Calculated properties

[r2SCAN ΔSCF on r2SCAN+rVV10 geometries] uncovered (111) face of rhodium, surface Rh atom (bonded to 9 Rh, and to Cl and Hf of the adsorbate; 0.1 Å above the adsorbate-free surface's top heavy atom; one of 2 alike) beside intact adsorbed HfCl4, surface concentration Γ = 1.01 nm⁻² (remark: its lab check passed, but had no case like this): BE(Rh 3d5/2) relative to the Fermi edge with single-line experimental calibration = 306.95 eV, Rh 3d5/2 chemical shift referenced to the substrate's own Rh 3d5/2 line = -0.27 eV, Rh 3d5/2 initial-state shift vs. the substrate line = -0.37 eV, core-hole screening contribution to the Rh 3d5/2 BE shift relative to the substrate signal = 0.10 eV
[r2SCAN-D4//ωB97X-D3(BJ)] ion-pair production in the gas phase (e + SiF3(OSiH3) → SiF2(OSiH3)⁺ + F⁻ + e) (remark: not checked against measurements): thermochemical threshold at 0 K = 11.61 eV